Simulation summary

N<sub>O</sub> in tetragonal rutile SnO<sub>2</sub> (charge +3, spin 1, about C1 symmetry, nucleus: Sn with 5 O at 1.97 to 2.07 Å, 2.56 Å from the atom with the most spin) was studied in HSE (remark: this charge is never the stable one; the isotropic part lacks core polarization), where its a<sub>iso</sub>(¹¹⁹Sn) equals 82.5 MHz and its anisotropic part (A∥ − a)/2 of the ¹¹⁹Sn hyperfine interaction equals -5.54 MHz.

Sn<sub>Hf</sub> in monoclinic HfO<sub>2</sub> in P2<sub>1</sub>/c (charge +1, spin 1/2, about C1 symmetry, nucleus: Sn with 7 O at 2.03 to 2.33 Å, part of the defect, 2.16 Å from the atom with the most spin) was studied in r2SCAN on HSE06 geometries (remark: the isotropic part lacks core polarization), where its a<sub>iso</sub>(¹¹⁹Sn) equals 138 MHz and its anisotropic part (A∥ − a)/2 of the ¹¹⁹Sn hyperfine interaction equals 4.41 MHz.

Within HSE, the (Sn<sub>Zn</sub> + V<sub>Zn</sub>) complex in ZnO (charge +2, spin 1, about Cs symmetry, nucleus: Sn with 5 O at 1.93 to 2.33 Å, part of the defect, 4.42 Å from the atom with the most spin) (remark: the isotropic part lacks core polarization) is found to have an a<sub>iso</sub>(¹¹⁹Sn) of 6.12 MHz and an anisotropic part (A∥ − a)/2 of the ¹¹⁹Sn hyperfine interaction of -0.22 MHz.

Within PBEsol on HSE06 geometries, the (Sn<sub>Ga</sub> + O<sub>i</sub>) complex in monoclinic InGaZnO<sub>4</sub> in P2/m (Ga and Zn ordered in rows, charge 0, spin 1/2, about C1 symmetry, nucleus: Sn with 6 O at 2.00 to 2.21 Å, part of the defect, 3.9 Å from the atom with the most spin) (remark: this charge is never the stable one; the isotropic part lacks core polarization) is found to have an a<sub>iso</sub>(¹¹⁹Sn) of 88.9 MHz and an anisotropic part (A∥ − a)/2 of the ¹¹⁹Sn hyperfine interaction of -5.31 MHz.